Computed values

With r2SCAN, we obtain for substitutional sulfur (S_C) in cubic diamond (carbon) (neutral charge state) an off-center displacement of S of 0.29 Å.